DFT results

## delafossite CuRhO2, temperature: 300, mass of: O, mass: 32.0
Boltzmann equation in r2SCAN+U, with O's mass set to 32 results
coherence fraction κ_C/κ_L at 300 K (r2SCAN+U, BTE, one element's mass changed): 0.14 %
ratio of four-phonon to total scattering for heat-transporting modes at T = 300 K in an r2SCAN+U BTE calculation with the mass of one atomic species altered: 18.6 %
phonon mean free path at 50% cumulative lattice thermal conductivity at 300 K (BTE, r2SCAN+U, one element's mass changed): 64.7 nm
a-axis lattice thermal conductivity at 300 K (BTE, r2SCAN+U, atomic mass of one element modified): 57.66 W/m·K
lattice thermal conductivity along the b axis at 300 K (BTE, r2SCAN+U) with the atomic mass of one element modified: 57.66 W/m·K
phonon thermal conductivity in the c direction at 300 K from the BTE with r2SCAN+U force constants and an artificial mass for one element: 50.43 W/m·K

## TlV3O8 (P21/m), temperature: 300, mass of: Tl, mass: 132.9
Boltzmann equation in r2SCAN+U, with Tl's mass set to 132.9 results
coherence fraction κ_C/κ_L at 300 K (r2SCAN+U, BTE, one element's mass changed): 30.43 %
ratio of four-phonon to total scattering for heat-transporting modes at T = 300 K in an r2SCAN+U BTE calculation with the mass of one atomic species altered: 14.6 %
phonon mean free path at 50% cumulative lattice thermal conductivity at 300 K (BTE, r2SCAN+U, one element's mass changed): 1.6 nm
a-axis lattice thermal conductivity at 300 K (BTE, r2SCAN+U, atomic mass of one element modified): 1.43 W/m·K
lattice thermal conductivity along the b axis at 300 K (BTE, r2SCAN+U) with the atomic mass of one element modified: 1.39 W/m·K
phonon thermal conductivity in the c direction at 300 K from the BTE with r2SCAN+U force constants and an artificial mass for one element: 0.49 W/m·K